First-principles data

[RPBE//rev-vdW-DF2] NH₂ adsorbed on Ir(111) with an Cl precoverage of 7.8 nm⁻², 1.03 nm² cell (remark: the same calculation in rev-vdW-DF2 missed its lab check on clean surfaces; the layer rearranges into a higher form than its reference, and a lower one may exist; the search may have missed a lower arrangement of the layer): energy of formation from NH₃(g) and H₂(g) = 0.73 eV, E_ads − E_ads(clean surface), positive if weaker = 0.65 eV